Q: What does r²SCAN+rVV10 give for Sn8Si4TeSe5S10 (space group P1)?
A: The density ρ is 4.34 g cm⁻³, the energy above the lowest-energy combination of other phases is 41 meV per atom and the cohesive energy of the solid is 3.90 eV per atom.